Within r2SCAN+rVV10, In4BiP3 (Amm2, orthorhombic) is found to have a formation energy of -0.2 eV atom⁻¹. Within GGA-PBEsol, SrAg2Bi2 (P4/nmm, tetragonal) is found to have a formation energy of -0.4 eV atom⁻¹. Experiment gives La2W3O12 (C2/c) a formation enthalpy of -4540 kJ/mol. La2W3O12 (C2/c) was studied in r²SCAN, where its formation energy equals -2.9 eV atom⁻¹. Within r²SCAN, Cs4TeO5 (I4, tetragonal) is found to have a formation energy of -1.5 eV atom⁻¹.